Calculated properties

With hybrid DFT (HSE06), we obtain for the (011) surface of SrRh2O4 (Pmmn) (ending in half a plane of O over Sr, from the bulk band edges) a CBM depth below vacuum of 2.28 eV.